First-principles data

HSE predicts that B substituting for P (B_P) in zinc-blende aluminum monophosphide [F-43m] (charge -2) has a B self-force constant (same in all directions) of 15.6 eV/Å².
HSE predicts that B substituting for Zr (B_Zr) in monoclinic zirconium(IV) oxide [P2_1/c] (charge -1, B relaxed off the site, like an interstitial beside a vacancy) has an on-site force constant of B along the softest direction of 17.0 eV/Å², a B self-force constant in the principal direction of intermediate stiffness of 41.6 eV/Å² and an on-site spring constant k_max of boron in the direction of greatest stiffness of 55.1 eV/Å².
HSE gives an interstitial B atom (B_i) in w-aluminium nitride (charge +1) an on-site force constant of B along the softest direction of 5.9 eV/Å², a B self-force constant in the principal direction of intermediate stiffness of 5.9 eV/Å² and an on-site spring constant k_max of boron in the direction of greatest stiffness of 79.8 eV/Å².
HSE gives B on C's site in 3C-SiC [F-43m] (charge -1) a B self-force constant (same in all directions) of 27.3 eV/Å².
GGA-PBEsol gives an interstitial B atom (B_i) in zinc-blende aluminium arsenide [F-43m] (charge +1) (remark: from a small supercell, whose images affect the defect strongly; rough, as a distortion around the defect is nearly unstable; rough, as it relaxed to another structure than r2SCAN's; that move may be an artifact of one k-point) an on-site force constant of B along the softest direction of 2.8 eV/Å², a B self-force constant in the principal direction of intermediate stiffness of 2.8 eV/Å² and an on-site spring constant k_max of boron in the direction of greatest stiffness of 25.0 eV/Å².
GGA-PBEsol gives an interstitial B atom (B_i) in hexagonal gallium mononitride (charge +3) (remark: from a small supercell, whose images affect the defect strongly; rough, as an atom is too loosely held to be harmonic; the force constants are rough) an on-site force constant of B along the softest direction of 14.4 eV/Å², a B self-force constant in the principal direction of intermediate stiffness of 31.9 eV/Å² and an on-site spring constant k_max of boron in the direction of greatest stiffness of 31.9 eV/Å².
r²SCAN predicts that B on Ga's site in ZnInGaO4 [R3m] (ordered model, charge +2, B relaxed off the site) has an on-site force constant of B along the softest direction of 20.4 eV/Å², a B self-force constant in the principal direction of intermediate stiffness of 26.1 eV/Å² and an on-site spring constant k_max of boron in the direction of greatest stiffness of 30.0 eV/Å².
HSE predicts that interstitial B in zinc-blende GaAs [F-43m] (charge +1) (remark: from a small supercell, whose images affect the defect strongly) has an on-site force constant of B along the softest direction of 10.7 eV/Å², a B self-force constant in the principal direction of intermediate stiffness of 10.7 eV/Å² and an on-site spring constant k_max of boron in the direction of greatest stiffness of 18.6 eV/Å².
r²SCAN gives interstitial B in zinc-blende GeSi [F-43m] (ordered model, charge +1) an on-site force constant of B along the softest direction of 5.2 eV/Å², a B self-force constant in the principal direction of intermediate stiffness of 5.2 eV/Å² and an on-site spring constant k_max of boron in the direction of greatest stiffness of 17.8 eV/Å².
GGA-PBEsol predicts that B on Mg's site in MgO [Fm-3m] (charge +1, B relaxed off the site) has an on-site force constant of B along the softest direction of 14.5 eV/Å², a B self-force constant in the principal direction of intermediate stiffness of 40.0 eV/Å² and an on-site spring constant k_max of boron in the direction of greatest stiffness of 40.0 eV/Å².
r²SCAN predicts that a substitutional B impurity (B_C) in cubic carbon (C) [Fd-3m] (neutral, 1 unpaired electron) (remark: rough, as its electronic state depends on the k-points; the force constants are rough; sensitive to a small gap between the defect's levels) has an on-site force constant of B along the softest direction of 32.9 eV/Å², a B self-force constant in the principal direction of intermediate stiffness of 37.8 eV/Å² and an on-site spring constant k_max of boron in the direction of greatest stiffness of 37.8 eV/Å².
r²SCAN predicts that B substituting for N (B_N) in beta-trisilicon tetranitride [P6_3/m] (2c (on the threefold axis) N site, neutral, B relaxed off the site) has an on-site force constant of B along the softest direction of 9.8 eV/Å², a B self-force constant in the principal direction of intermediate stiffness of 30.0 eV/Å² and an on-site spring constant k_max of boron in the direction of greatest stiffness of 30.0 eV/Å².